formula  space group  functional  remark  NaBC–LiBC mixing energy (P-6m2 endmembers as reference) [meV atom⁻¹]
B4C4LiNa3  P-6m2, No. 187  PET-OMAD-S (machine-learned potential)  doubtful: the cell and its end members may not have kept one structure  28.17